Task: estimate the r2SCAN+rVV10 result for tetragonal (P42/nmc) HfO2 with La on 9.38% of the cation sites and V on 9.38% of the cation sites (stress-free, one quasi-random Hf26La3V3O64 cell) (remark: the tetragonal cell is distorted, and is tetragonal only on average).
Answer: mean atomic charge of La from Bader analysis 2.16 e, mean atomic charge of Hf from Bader analysis 2.73 e, mean atomic charge of V from Bader analysis 2.32 e and mean atomic charge of O from Bader analysis -1.32 e

Q: What does r2SCAN+rVV10 give for polar orthorhombic (Pca21) Hf0.5Zr0.5O2 with Ti on 12.5% of the cation sites (clamped to the polar phase's (111) plane at -2% biaxial strain, in its own lowest orientation, one quasi-random Hf14Zr14Ti4O64 cell)?
A: The mean atomic charge of Ti from Bader analysis is 2.36 e, the mean atomic charge of Hf from Bader analysis is 2.72 e, the mean atomic charge of Zr from Bader analysis is 2.69 e and the mean atomic charge of O from Bader analysis is -1.33 e.

Task: estimate the r2SCAN result for Fe migration by the interstitial mechanism in Ni3Si in Pm-3m (remark: not checked against measurements).
Answer: activation energy for migration within the (001) plane 0.62 eV, 3D migration barrier 1.24 eV, solution energy at the highest saddle point, relative to bulk Fe 4.75 eV, true interstitial energy above the ground-state configuration on a host lattice site 0.41 eV and activation energy for migration as a true interstitial, with no stop on a host atom's site 0.91 eV

Task: estimate the r2SCAN result for an O atom (bonded to 4 Zn; 2.62 Å from the defect) at interstitial H (charge -1; as H on metal; nearest metals Zn at 1.6 Å, Zn at 1.6 Å, Zn at 2.6 Å, Zn at 2.7 Å and Zn at 2.9 Å) in amorphous In-Zn oxide (In:Zn = 1:5) (remark: not checked against measurements; a learned potential made the glass; the structure isn't a minimum in HSE06; usually not the lowest form at this charge; includes a lasting rearrangement of the glass; without the cell's charged background, about 0.2 eV higher per unit of positive charge; with the core hole its sign may differ).
Answer: initial-state O 1s core-level shift (CLS) from the mean O binding energy in the defect-free film -0.04 eV and defect-induced initial-state shift in the O 1s binding energy of the same atom -0.12 eV

Task: estimate the r2SCAN+rVV10 result for a B atom (bonded to 3 F, and to O of the surface) of intact adsorbed BF3 on clean (001) face of HfO₂ in the monoclinic phase (θ = 0.95 nm⁻²) (remark: the surface is metastable, as it has a lower form; partly dissociated, with a bond stretched by over 18%; at best metastable, as a reacted form is lower; a bond of the surface opens).
Answer: d_min(B–F) 1.32 Å, distance from B to its farthest bonded F neighbor 1.57 Å, distance from adsorbate B to the bonded surface O atom 1.40 Å and z coordinate relative to the highest non-hydrogen atom of the slab without adsorbate 1.0 Å

Q: What does rev-vdW-DF2 give for SiH₃Cl* on Si-terminated tetragonal MoSi₂(112) with I* preadsorbed at 5.6 nm⁻² (simulation cell of 1.24 nm² in the surface plane) (remark: this method missed its lab check on clean surfaces; the surface itself rearranges)?
A: The adsorption energy, with more negative values meaning stronger binding is -0.21 eV and the change in adsorbate binding energy from the clean surface (positive = weakened, negative = strengthened) is 0.13 eV.

Task: estimate the HSE06 result for Sc on Al's site next to Ti on Al's site in wurtzite AlN in P63mc (in its lowest form at each charge) (remark: its two charges lie on unlike sites or axes; not checked against measurements).
Answer: (0/-1) charge transition level above the VBM at -1.5% hydrostatic volume change 4.810 eV, (0/-1) charge transition level above the VBM at +1.5% hydrostatic volume change 4.734 eV, defect level E(0/-1) − Ev, (001) biaxial strain of -2% 5.094 eV, defect level E(0/-1) − Ev, (001) biaxial strain of +2% 4.446 eV, (0/-1) charge transition level above the VBM at -1% strain under uniaxial stress along [100], most favorable defect orientation 4.839 eV and (0/-1) charge transition level above the VBM at +1% strain under uniaxial stress along [100], most favorable defect orientation 4.723 eV

Task: estimate the HSE06 result for tetragonal (P42/nmc) HfO₂:La,H with La at a cation-site fraction of 6.25% and H at an anion-site fraction of 3.12% (fully relaxed Hf₃₀La₂O₆₂H₂ supercell, one special quasi-random structure) (remark: not checked against measurements; the tetragonal cell is distorted, and is tetragonal only on average).
Answer: minimum pseudocubic lattice parameter 5.108 Å, pseudocubic lattice parameter bpc, with apc ≤ bpc ≤ cpc 5.144 Å and length of the longest pseudocubic cell edge 5.161 Å